Crystal & Symmetry & System & Theory & Remark & Result \\
\hline
Y$_{2}$IrAl$_{3}$ & P6$_{3}$/mmc & substitutional scandium on the yttrium site (Sc$_{\mathrm{Y}}$), 1 in 12 & DFT-LDA & - & electronic density of states near the Fermi level (within about 0.4 eV) 0.631 states/eV per atom \\
TiCu$_{2}$Ga & Fm-3m & (110)-oriented surface, 4.2 Å film & r2SCAN meta-GGA & - & electronic density of states near the Fermi level (within about 0.2 eV) 0.849 states/eV per atom \\
Hf$_{2}$PdNiSi$_{4}$ & Pm & neutral palladium-on-silicon antisite defect (Pd$_{\mathrm{Si}}$) (site 3 of 4), 32-atom cell & HISS & - & electronic density of states near the Fermi level (within about 0.4 eV) 0.344 states/eV per atom \\
Nb$_{5}$Ru$_{3}$ & P4/mmm & (110)-oriented surface, 6.7 Å film & r2SCAN meta-GGA & - & electronic density of states near the Fermi level (within about 0.2 eV) 0.938 states/eV per atom \\
W$_{3}$MoS$_{6}$Se$_{2}$ & P-6m2 & neutral sulfur vacancy (V$_{\mathrm{S}}$) (site 3 of 3), 36-atom cell, from the pure elements & r2SCAN meta-GGA & doubtful: it includes the strain energy of another functional's geometry & formation enthalpy 3.10 eV \\
Mo$_{3}$GeSi$_{5}$ & Imm2 & - & r2SCAN+SOC & doubtful: it includes the strain energy of another functional's geometry & E$_{form}$ -0.40 eV per atom \\
La$_{2}$Pd$_{5}$Zn$_{2}$ & P4/mmm & neutral lanthanum vacancy (V$_{\mathrm{La}}$) (16-fold site), 36-atom cell, from the pure elements & r2SCAN+SOC & doubtful: it includes the strain energy of another functional's geometry & formation enthalpy 3.60 eV \\
TaV$_{3}$Ga$_{2}$C$_{2}$ & P3m1 & (11-20)-oriented surface, 5.9 Å film & DFT (PBEsol) & - & electronic density of states near the Fermi level (within about 0.2 eV) 0.733 states/eV per atom \\